DFT results

r2SCAN with spin–orbit coupling predicts that Ga2SiSe (I-42d) has a SOC-induced split-off energy of the valence band of 0.19 eV, a spin-orbit-induced spin splitting in the valence band of 0.00 meV and a spin-splitting energy ΔE (CB) of 18 meV.
r2SCAN predicts that V6SiP (Pm-3) has a NN V–V separation of 2.28 Å, a minimum vanadium–phosphorus bond distance d_min of 2.59 Å and a minimum vanadium–silicon bond distance d_min of 2.60 Å.
r2SCAN predicts that tetragonal Sr-Pd-Zn-Sn compound Sr2PdZn3Sn4 (#115) has an E_form of -0.47 eV/atom.
r2SCAN+rVV10 shifted to the HSE06 gap predicts that orthorhombic C5H6MnN8 (#43) has a n (E ∥ a, λ = 589 nm) of 2.18, a refractive index n along [010] at λ = 589 nm of 1.77 and a c-axis refractive index at 589 nm of 1.91.
r2SCAN+rVV10 predicts that monoclinic Tl3CeCl7 (thallium cerium chloride) (#8) has an average Bader volume per Tl atom of 30.9 Å^3, an average Bader volume per Ce atom of 17.7 Å^3 and an average Bader volume per Cl atom of 30.2 Å^3.
r2SCAN gives orthorhombic ScIrH3 (scandium iridium hydride) (#63) an abs. cross section per particle volume (small sphere in water, 400–700 nm) of 10 μm²/μm³ and an abs. cross section per particle volume (small sphere in water, 700–1350 nm) of 3.2 μm²/μm³.
r2SCAN+rVV10 gives Ba2CeBe2As4 (C2/m) an effective mass of electrons of 22.00 m0.
r2SCAN gives tetragonal LaPd2BiSb (lanthanum palladium bismuth antimonide) (#129) an E_form of -0.86 eV/atom.